Calculated properties

| Compound | Symmetry | Functional | Result |
|---|---|---|---|
| MgSc₂ZrO₆ (magnesium scandium zirconium oxide) | P2₁/c | HSE06 | computed minimum direct energy gap 5.796 eV |
| IrPt₃Si₄ (iridium platinum silicide) | Pm | PBEsol | formation energy -0.77 eV/atom |